Calculated properties

Crystal; Space group; Theory; EFG Vzz (Mo) [×10²¹ V/m²]; EFG asymmetry parameter η at the Mo site; Mo quadrupolar coupling constant CQ (absolute value) [MHz]; Highest nuclear quadrupole resonance frequency of molybdenum [MHz]
MoCo2Ge3; No. 26; r2SCAN; 3.73; 0.01; 1.98; 0.595